DFT results

According to rev-vdW-DF2, Ir(C2H4)2(acac) adsorbed on Ir(111) precovered with 5.6 CO per nm² (1.61 nm² cell, acac: acetylacetonate) has a shortest bond from adsorbate Ir to surface Ir of 2.66 angstrom, a minimum bond length from adsorbed-species carbon to surface iridium of 2.11 angstrom, a longest Ir-C bond length in the adsorbate of 2.17 angstrom, a longest C-C bond length in the adsorbate of 1.50 angstrom, a longest Ir-O bond length in the adsorbate of 2.20 angstrom and a d(C–O) in the adsorbate of 1.25 angstrom.